Calculated properties

DFT-r2SCAN gives CdZnO2 [Pmn2_1, #31] a mean longitudinal polar phonon of 59 meV.